RPBE on rescaled r²SCAN geometries predicts that a free-standing 1.48 nm thick (0001) film of VSi2 in P6222 (7 atomic layers, 300 K, current along [11-20]) (remark: not checked against measurements) has a ballistic conductance per width of 5.94 G₀/nm, a ballistic conductance per cross-sectional area of 0.308 ×10¹⁵ S/m², a ratio to the bulk's ballistic conductance per area of 0.740, a ratio to the bulk's conductivity (at the same constant relaxation time) of 0.737 and a share of the ballistic conductance in the majority spin channel of 46 %. RPBE on rescaled r²SCAN geometries predicts that an unsupported (0001) film with a thickness of 1.09 nm, made of tantalum disilicide in P6_222, #180 (5-layer slab at 300 K, current in the [11-20] direction) (remark: not checked against measurements) has a ballistic conductance per width of 9.49 G₀/nm, a ballistic conductance per cross-sectional area of 0.666 ×10¹⁵ S/m², a ratio to the bulk's ballistic conductance per area of 1.80 and a ratio to the bulk's conductivity (at the same constant relaxation time) of 1.49. PBEsol on rescaled r²SCAN geometries predicts that an unsupported (10-11) film with a thickness of 1.78 nm, made of titanium in P6_3/mmc, #194 (thickness 16 atomic layers, two Ti-terminated surfaces, each cut 0.37 Å above the underlying layer, T = 300 K, I ∥ [11-2-3]) (remark: not checked against measurements; functionals differ widely on its moments) has a ballistic conductance per width (Fermi level shifted by -0.2 eV) of 8.55 G₀/nm, a ballistic conductance per width (Fermi level shifted by -0.1 eV) of 8.51 G₀/nm, a ballistic conductance per width (Fermi level shifted by +0.1 eV) of 9.28 G₀/nm and a ballistic conductance per width (Fermi level shifted by +0.2 eV) of 9.30 G₀/nm. PBEsol on rescaled r²SCAN geometries gives a free-standing 0.46 nm thick (100) film of Nb3Al in Pm-3n (3 atomic layers, both faces Al/Nb-terminated, 300 K, current along the less conductive in-plane <100> axis) (remark: not checked against measurements; functionals differ widely on its moments) a ballistic conductance per width of 4.63 G₀/nm, a ballistic conductance per cross-sectional area of 0.795 ×10¹⁵ S/m², a ratio to the bulk's ballistic conductance per area of 0.822, a ratio to the bulk's conductivity (at the same constant relaxation time) of 1.01 and a share of the ballistic conductance in the majority spin channel of 59 %. RPBE on rescaled r²SCAN geometries gives an unsupported (111) film with a thickness of 1.24 nm, made of titanium disilicide in Fddd, #70 (a < b < c setting, 20 atomic layers, Si-terminated on both faces with the cut 0.28 Å above the next Si layer, ordered Cl adlayer of 4.4 atoms/nm² on the top face, 300 K, current along [1-10]) (remark: not checked against measurements) a ballistic conductance per width of 6.75 G₀/nm, a ballistic conductance per cross-sectional area of 0.418 ×10¹⁵ S/m², a ratio to the bulk's ballistic conductance per area of 0.681 and a ratio to the bulk's conductivity (at the same constant relaxation time) of 0.300. r2SCAN predicts that an unsupported (10-10) film with a thickness of 0.43 nm, made of Al3Cu2 in P-3m1, #164 (4-atomic-layer slab, Al termination on both surfaces, 300 K, current ∥ [1-210]) (remark: not checked against measurements) has a ballistic conductance per width of 6.82 G₀/nm, a ballistic conductance per cross-sectional area of 1.24 ×10¹⁵ S/m², a ratio to the bulk's ballistic conductance per area of 2.27 and a ratio to the bulk's conductivity (at the same constant relaxation time) of 2.50. PBEsol on rescaled r²SCAN geometries gives an unsupported (110) film with a thickness of 1.14 nm, made of copper in Fm-3m, #225 (slab of 9 atomic layers, ordered O adlayer (5.5 atoms/nm²) on the top surface, 300 K, transport along [001]) (remark: not checked against measurements) a ballistic conductance per width (Fermi level shifted by -0.2 eV) of 9.07 G₀/nm, a ballistic conductance per width (Fermi level shifted by -0.1 eV) of 9.40 G₀/nm, a ballistic conductance per width (Fermi level shifted by +0.1 eV) of 10.3 G₀/nm and a ballistic conductance per width (Fermi level shifted by +0.2 eV) of 10.8 G₀/nm. PBEsol on rescaled r²SCAN geometries gives an unsupported (100) film with a thickness of 0.66 nm, made of cobalt monosilicide in P2_13, #198 (12-atomic-layer slab, both sides Co/Si-terminated and cleaved 0.87 Å above the next Co/Si plane, top side covered by an ordered Cl overlayer (5.2 atoms nm⁻²), at 300 K, current parallel to the less conductive in-plane <100> axis) (remark: not checked against measurements; a lower magnetic state may have been missed; functionals differ widely on its moments) a ballistic conductance per width (Fermi level shifted by -0.2 eV) of 1.78 G₀/nm, a ballistic conductance per width (Fermi level shifted by -0.1 eV) of 1.85 G₀/nm, a ballistic conductance per width (Fermi level shifted by +0.1 eV) of 3.11 G₀/nm and a ballistic conductance per width (Fermi level shifted by +0.2 eV) of 2.13 G₀/nm. RPBE on rescaled r²SCAN geometries gives an unsupported (10-11) film with a thickness of 0.78 nm, made of niobium disilicide in P6_222, #180 (20 atomic layers, symmetric Si termination, as-cut d_12 = 0.67 Å to the subsurface Si layer, T = 300 K, I ∥ [11-2-3]) (remark: not checked against measurements; partly reconstructed from the ideal cut) a ballistic conductance per width of 1.74 G₀/nm, a ballistic conductance per cross-sectional area of 0.171 ×10¹⁵ S/m², a ratio to the bulk's ballistic conductance per area of 0.466 and a ratio to the bulk's conductivity (at the same constant relaxation time) of 0.202. PBEsol on rescaled r²SCAN geometries gives a free-standing 0.55 nm thick (0001) film of Pd2Si in P-62m (3 atomic layers, both faces Pd/Si-terminated and cut 1.75 Å above the next Pd/Si layer, 300 K, current along [1-100]) (remark: not checked against measurements) a ballistic conductance per width of 5.72 G₀/nm, a ballistic conductance per cross-sectional area of 0.818 ×10¹⁵ S/m², a ratio to the bulk's ballistic conductance per area of 2.37 and a ratio to the bulk's conductivity (at the same constant relaxation time) of 1.61. r2SCAN gives an unsupported (110) film with a thickness of 0.72 nm, made of AlSc in Pm-3m, #221 (3-layer slab at 300 K, current in the [001] direction) (remark: not checked against measurements) a ballistic conductance per width of 6.28 G₀/nm, a ballistic conductance per cross-sectional area of 0.680 ×10¹⁵ S/m², a ratio to the bulk's ballistic conductance per area of 1.79 and a ratio to the bulk's conductivity (at the same constant relaxation time) of 1.43. PBEsol + non-self-consistent spin-orbit coupling on rescaled r²SCAN geometries predicts that an unsupported (110) film with a thickness of 0.44 nm, made of Al3Os2 in I4/mmm, #139 (2-layer slab at 300 K, current in the [1-1-1] direction) (remark: not checked against measurements) has a ballistic conductance per width (Fermi level shifted by -0.2 eV) of 2.76 G₀/nm, a ballistic conductance per width (Fermi level shifted by -0.1 eV) of 2.89 G₀/nm, a ballistic conductance per width (Fermi level shifted by +0.1 eV) of 1.69 G₀/nm and a ballistic conductance per width (Fermi level shifted by +0.2 eV) of 1.31 G₀/nm. PBEsol + non-self-consistent spin-orbit coupling on rescaled r²SCAN geometries gives an unsupported (010) film with a thickness of 1.21 nm, made of palladium monosilicide in Pnma, #62 (7-layer slab at 300 K, current in the [100] direction) (remark: not checked against measurements) a ballistic conductance per width (Fermi level shifted by -0.2 eV) of 6.91 G₀/nm, a ballistic conductance per width (Fermi level shifted by -0.1 eV) of 8.12 G₀/nm, a ballistic conductance per width (Fermi level shifted by +0.1 eV) of 7.90 G₀/nm and a ballistic conductance per width (Fermi level shifted by +0.2 eV) of 7.91 G₀/nm. PBEsol + non-self-consistent spin-orbit coupling on rescaled r²SCAN geometries predicts that a free-standing 1.87 nm thick (110) film of OsSi in Pm-3m (9 atomic layers, 300 K, current along [1-10]) (remark: not checked against measurements) has a ballistic conductance per width of 9.45 G₀/nm, a ballistic conductance per cross-sectional area of 0.392 ×10¹⁵ S/m², a ratio to the bulk's ballistic conductance per area of 1.14 and a ratio to the bulk's conductivity (at the same constant relaxation time) of 0.601. RPBE on rescaled r²SCAN geometries gives an unsupported (110) film with a thickness of 3.11 nm, made of copper dialuminide in I4/mcm, #140 (atomic layers: 29, termination: Al on both faces, as-cut spacing to next Al layer: 1.35 Å, adsorbate: ordered N on top face, coverage: 4.9 atoms/nm², temperature: 300 K, transport direction: [1-1-1]) (remark: not checked against measurements) a ballistic conductance per width (Fermi level shifted by -0.2 eV) of 24.8 G₀/nm, a ballistic conductance per width (Fermi level shifted by -0.1 eV) of 23.9 G₀/nm, a ballistic conductance per width (Fermi level shifted by +0.1 eV) of 24.6 G₀/nm and a ballistic conductance per width (Fermi level shifted by +0.2 eV) of 24.4 G₀/nm. PBEsol + non-self-consistent spin-orbit coupling on rescaled r²SCAN geometries predicts that an unsupported (112) film with a thickness of 0.68 nm, made of niobium monoarsenide in I4_1md, #109 (thickness: 6 atomic layers, non-equivalent faces, top termination: Nb, top-side adsorbate: O (ordered, 3.2 atoms/nm²), T = 300 K, J ∥ [1-10]) (remark: not checked against measurements; functionals differ widely on its moments) has a ballistic conductance per width (Fermi level shifted by -0.2 eV) of 1.05 G₀/nm, a ballistic conductance per width (Fermi level shifted by -0.1 eV) of 1.53 G₀/nm, a ballistic conductance per width (Fermi level shifted by +0.1 eV) of 2.16 G₀/nm and a ballistic conductance per width (Fermi level shifted by +0.2 eV) of 2.45 G₀/nm. r2SCAN predicts that an unsupported (100) film with a thickness of 1.8 nm, made of hafnium(III) nitride in Fm-3m, #225 (8-layer slab at 300 K, current in the [011] direction) (remark: not checked against measurements) has a ballistic conductance per width of 22.2 G₀/nm, a ballistic conductance per cross-sectional area of 0.953 ×10¹⁵ S/m², a ratio to the bulk's ballistic conductance per area of 0.825 and a ratio to the bulk's conductivity (at the same constant relaxation time) of 0.736. r2SCAN gives an unsupported (001) film with a thickness of 0.59 nm, made of tantalum monoarsenide in I4_1md, #109 (4 atomic planes, different top and bottom terminations (top: Ta), ordered array of 8.4 F adatoms per nm² on the upper surface, at 300 K, current flow in the better-conducting in-plane ⟨100⟩ direction) (remark: not checked against measurements) a ballistic conductance per width of 4.53 G₀/nm, a ballistic conductance per cross-sectional area of 0.599 ×10¹⁵ S/m², a ratio to the bulk's ballistic conductance per area of 14.7 and a ratio to the bulk's conductivity (at the same constant relaxation time) of 11.9. r2SCAN gives an unsupported (100) film with a thickness of 1.12 nm, made of tantalum(IV) carbide in Fm-3m, #225 (5-layer slab at 300 K, current in the [001] direction) (remark: not checked against measurements) a ballistic conductance per width (Fermi level shifted by -0.2 eV) of 13.8 G₀/nm, a ballistic conductance per width (Fermi level shifted by -0.1 eV) of 13.8 G₀/nm, a ballistic conductance per width (Fermi level shifted by +0.1 eV) of 13.8 G₀/nm and a ballistic conductance per width (Fermi level shifted by +0.2 eV) of 13.8 G₀/nm. r2SCAN gives an unsupported (001) film with a thickness of 0.4 nm, made of diplatinum silicide in I4/mmm, #139 (3-atomic-layer slab, Si termination on both surfaces, 300 K, current ∥ [010]) (remark: not checked against measurements) a ballistic conductance per width (Fermi level shifted by -0.2 eV) of 1.47 G₀/nm, a ballistic conductance per width (Fermi level shifted by -0.1 eV) of 1.52 G₀/nm, a ballistic conductance per width (Fermi level shifted by +0.1 eV) of 1.64 G₀/nm and a ballistic conductance per width (Fermi level shifted by +0.2 eV) of 1.68 G₀/nm. PBEsol on rescaled r²SCAN geometries predicts that a free-standing 0.71 nm thick (0001) film of WC in P-6m2 (5 atomic layers, both faces W-terminated, with 6.8 H atoms/nm² adsorbed in an ordered layer on the top face, 300 K, current along [11-20]) (remark: not checked against measurements) has a ballistic conductance per width (Fermi level shifted by -0.2 eV) of 5.87 G₀/nm, a ballistic conductance per width (Fermi level shifted by -0.1 eV) of 6.35 G₀/nm, a ballistic conductance per width (Fermi level shifted by +0.1 eV) of 6.58 G₀/nm and a ballistic conductance per width (Fermi level shifted by +0.2 eV) of 6.31 G₀/nm. RPBE on rescaled r²SCAN geometries gives an unsupported (100) film with a thickness of 1.23 nm, made of dinickel silicide in Pnma, #62 (30 atomic layers, symmetric Ni termination, as-cut d_12 = 0.63 Å to the subsurface Ni layer, T = 300 K, I ∥ [001]) (remark: not checked against measurements) a ballistic conductance per width (Fermi level shifted by -0.2 eV) of 5.60 G₀/nm, a ballistic conductance per width (Fermi level shifted by -0.1 eV) of 5.82 G₀/nm, a ballistic conductance per width (Fermi level shifted by +0.1 eV) of 4.49 G₀/nm and a ballistic conductance per width (Fermi level shifted by +0.2 eV) of 5.45 G₀/nm. RPBE on rescaled r²SCAN geometries gives an unsupported (101) film with a thickness of 1.16 nm, made of Al3Hf in I4/mmm, #139 (D0₂₂ phase, N = 13 layers, Al-terminated both sides, cut at 0.90 Å above the next Al layer, 300 K, j ∥ [010]) (remark: not checked against measurements; partly reconstructed from the ideal cut) a ballistic conductance per width (Fermi level shifted by -0.2 eV) of 6.84 G₀/nm, a ballistic conductance per width (Fermi level shifted by -0.1 eV) of 6.61 G₀/nm, a ballistic conductance per width (Fermi level shifted by +0.1 eV) of 5.01 G₀/nm and a ballistic conductance per width (Fermi level shifted by +0.2 eV) of 4.69 G₀/nm. PBEsol + non-self-consistent spin-orbit coupling on rescaled r²SCAN geometries gives an unsupported (100) film with a thickness of 1.32 nm, made of tantalum(III) nitride in Fm-3m, #225 (6-layer slab at 300 K, current in the [011] direction) (remark: not checked against measurements) a ballistic conductance per width (Fermi level shifted by -0.2 eV) of 21.1 G₀/nm, a ballistic conductance per width (Fermi level shifted by -0.1 eV) of 21.2 G₀/nm, a ballistic conductance per width (Fermi level shifted by +0.1 eV) of 20.3 G₀/nm and a ballistic conductance per width (Fermi level shifted by +0.2 eV) of 20.2 G₀/nm.